| crystal | symmetry | functional | remark | result |
|---|---|---|---|---|
| NaCl-type PaAs | - | r2SCAN meta-GGA | - | density of states at the Fermi energy including spin-orbit interaction 0.93 per eV per atom |
| NdEr3S6 | P2_1/m | r2SCAN meta-GGA | without LO-TO splitting | maximum zone-center phonon frequency (no LO-TO splitting) 348 cm⁻¹ |